First-principles data

- Mg₂S₃O (space group P2₁): BLYP me* 1.35 m_0
- Ba₂CaPbS₄ (space group P2/m): r2SCAN+rVV10 (remark: doubtful) me* 0.49 m_0
- Li₂GaAlSe₂S₂ (space group C2): r²SCAN me* 0.27 m_0
- FrOsF6 (space group R-3m): r2SCAN+D3(BJ)-ATM (remark: doubtful) me* 5.64 m_0
- Ti₂S₄Br₃Cl (space group P1): rev-vdW-DF2 me* 2.64 m_0
- Na₂Au₂SnPbO₄ (space group C2): GGA-PBEsol me* 0.42 m_0
- K₂LuGaO₄ (space group P2/m): MVS me* 0.36 m_0
- BeCdGe₂P₄ (space group I-4): r2SCAN+D3(BJ) me* 0.27 m_0
- Ba₃Zn₃AsP₂H₃ (space group R3): r2SCAN+D3(BJ) me* 0.21 m_0
- Cs₂ScCl₅ (space group P4/mmm): WC (remark: doubtful) me* 2.36 m_0
- BaSr₂Sc₄O₉ (space group R-3m): TM me* 0.65 m_0
- Zn2SiS4 (space group Fd-3m): BEEF-vdW me* 0.16 m_0